First-principles data

BeHgCd2S4 (R3m, No. 160) by r2SCAN → electron band mass 0.16 m0
PbMgSSe (C2/m, No. 12) by GLLB-SC → electron band mass 0.43 m0